First-principles data

When the N_O–N_O pair in monoclinic zirconium oxide (charge -1, spin 1/2, on the O site with 4 Zr at a mean 2.21 Å and the O site with 4 Zr at a mean 2.21 Å, about Ci symmetry, nucleus: O with 4 Zr at 2.15 to 2.26 Å, 2.73 Å from the atom with the most spin, mean of 2 alike) is calculated with DD-PBE0 on HSE06 geometries (remark: this charge is never the stable one), the a_iso(¹⁷O) is -0.87 MHz, the ¹⁷O anisotropic hfi parameter (A∥ − a)/2 is -1.18 MHz, the ¹⁷O NQCC is -0.73 MHz and the local spin population from Voronoi analysis is 0.005 electrons.

When the point defect N_O in anatase titania (total magnetic moment 2 μB for q = +3 and 1 μB for q = +2, metastable configuration at q = +2) is calculated with HSE06 (remark: one charge is never the lowest (negative U)), the (+3/+2) charge transition level above the VBM is 2.10 eV and the (+3/+2) charge transition level below the CBM is 1.57 eV.

We ran rev-vdW-DF2//r²SCAN+rVV10 on the reaction O-VOCl2* + H2O → O-VCl2(OH)2* (addition across a double bond; following O-H* + VOCl3 → O-VOCl2* + HCl; the grafted V is bonded to one O of the surface) on alpha-cristobalite SiO₂ (101) surface, single silanol coverage 4.9 /nm² (in-plane supercell area 1.63 nm²) (remark: not checked against measurements) and found that its activation energy from the adsorbed state is 1.09 eV, its ETS relative to separated reactants is 0.40 eV and its reverse barrier is 0.03 eV.

When antipolar orthorhombic (Pbca) HfO2 with Ca on 3.12% of the cation sites, compensating vacancies on 1.56% of the O sites and uncompensated vacancies on 3.12% of the O sites (stress-free, one quasi-random Hf31CaO61 cell) is calculated with r²SCAN+rVV10, the unit-cell volume per cation site is 32.88 Å³.

We ran r²SCAN+rVV10 on rev-vdW-DF2 geometries on an ordered monolayer of the amine C8H19N (R-NH2 → RNH2*, R = octyl) on α-Al₂O₃ (surface orientation (11̄02), no adsorbates) (packing density 4.11 molecules/nm², 1 per supercell) (remark: not checked against measurements) and found that its average reaction energy per adsorbate (uncoated surface and gas as reference, negative = favourable) is -2.49 eV.

We ran HSE06 ΔSCF on r²SCAN+rVV10 geometries on a surface C atom (bonded to 3 Si, and to In of the adsorbate; level with the adsorbate-free surface's top heavy atom) beside reacted InMe3 (split into CH3In (on C and Si), CH3 (on Si) and CH3 (on C)) on bare 4H-SiC(112̄0) (at a coverage of 0.93/nm²) (remark: its lab check passed, but had no case like this; other products may be lower) and found that its binding energy Eb of the carbon 1s level with respect to the vacuum level of the surface without adsorbates (calibrated to one measured line) is 288.14 eV and its C 1s CLS relative to the substrate component is 0.25 eV.

We ran r2SCAN on an In atom (bonded to 6 O; 3.93 Å from the defect) at an O vacancy holding one H (charge +1; as H on metal; the missing O was bonded to 2 In, 1 Ga and 1 Zn; nearest metals Ga at 2.1 Å, In at 2.2 Å, Zn at 2.3 Å, In at 2.9 Å and Ga at 3.5 Å) in a-InGaZnO (In:Ga:Zn = 2:3:1) (remark: not checked against measurements; a learned potential made the glass; without the cell's charged background, about 0.2 eV higher per unit of positive charge; with the core hole its sign may differ) and found that its initial-state ΔBE(In 1s) vs. the In mean in the defect-free film is 0.15 eV and its initial-state contribution to the In 1s binding energy shift, referenced to the same atom with no defect present is 0.07 eV.

When the reaction HI* + O* → OH* + I* on Al/Cu-terminated θ-CuAl2(101) is calculated with harmonic transition-state theory on RPBE//rev-vdW-DF2, the log10 of the forward rate constant in s⁻¹ at 200 °C, per site at unit coverages is 9.8, the log10 of the forward rate constant in s⁻¹ at 300 °C, per site at unit coverages is 10.1, the log10 of the forward rate constant in s⁻¹ at 400 °C, per site at unit coverages is 10.3 and the log10 kb (s⁻¹ per site, unit coverages) at 300 °C is 0.4.